Computed values

PBEsol on HSE06 geometries predicts that technetium replacing gallium in InGaZnO$_4$ (indium gallium zinc oxide) (P2/m, No. 10) (Ga and Zn ordered in rows, charge 0, spin 2, about Cs symmetry) has a net spin on all the Ga atoms of 0.06 electrons, a net spin on all the In atoms of 0.03 electrons, a net spin on all the O atoms of 0.85 electrons, a net spin on all the Tc atoms of 2.96 electrons and a net spin on all the Zn atoms of 0.09 electrons. PBEsol on HSE06 geometries predicts that a nitrogen-site vacancy complexed with indium replacing gallium in GaN (gallium(III) nitride) (charge +2, spin 1/2, about Cs symmetry) has a net spin on all the Ga atoms of 0.36 electrons, a net spin on all the In atoms of 0.21 electrons and a net spin on all the N atoms of 0.42 electrons. DD-PBE0 on HSE06 geometries predicts that Si on Ga's site next to a vacancy of Ga in zinc-blende GaP (F-43m) (charge 0, spin 1, about Cs symmetry) has a net spin on all the Ga atoms of 0.20 electrons, a net spin on all the P atoms of 1.80 electrons and a net spin on all the Si atoms of 0.00 electrons. PBEsol on HSE06 geometries predicts that Li on Ga's site next to S on O's site in β-Ga2O3 (C2/m) (charge -1, spin 1/2, on the Ga site with 4 O at a mean 1.84 Å and the O site with 3 Ga at a mean 1.91 Å, about Cs symmetry) (remark: this charge is never the stable one) has a net spin on all the Ga atoms of 0.01 electrons, a net spin on all the Li atoms of 0.01 electrons, a net spin on all the O atoms of 0.37 electrons and a net spin on all the S atoms of 0.62 electrons.